band alignment (HSE06, as a correction to r²SCAN+rVV10) gives MgAl2Te4 (100) (I-4, no. 82) (against: water) (remark: about 0.4 eV less on a face of like energy) an OER driving force of photogenerated holes at pH 7 from HSE06 of 1.44 eV.
band alignment (HSE06, as a correction to r²SCAN+rVV10) gives SbAs3Se6 (10-2) (P2_1/m, no. 11) (remark: about 0.4 eV more on a face of like energy) an OER driving force of photogenerated holes at pH 7 from HSE06 of -0.22 eV.
band alignment (HSE06, as a correction to r²SCAN+rVV10) predicts that W4Mo5Se6S36 (0001) (P3, no. 143) (against: water) (remark: about 0.4 eV more on a face of like energy) has an OER driving force of photogenerated holes at pH 7 from HSE06 of 0.52 eV.